Calculated properties

HSE06 run on NaP5 (#62) finished: calculated band gap = 2.06 eV
r2SCAN+rVV10 run on YFeH4 (#63) finished: calculated band gap = 0.00 eV